First-principles data

Crystal; Case; Theory; Remark; Ga 1s binding energy shift without final-state effects, relative to the Ga average in the defect-free film [eV]; Defect-induced initial-state shift in the Ga 1s binding energy of the same atom [eV]
amorphous 3:1:1 indium-gallium-zinc oxide; "Ga atom (bonded to 4 O; 3.14 Å from the defect) at interstitial H (charge -1; as H on metal; nearest metals Zn at 1.7 Å, In at 1.8 Å, Zn at 2.8 Å, Ga at 3.1 Å and In at 3.2 Å)"; r²SCAN; "not checked against measurements; a learned potential made the glass; usually not the lowest form at this charge; without the cell's charged background, about 0.2 eV higher per unit of positive charge; with the core hole its sign may differ"; 0.20; 0.00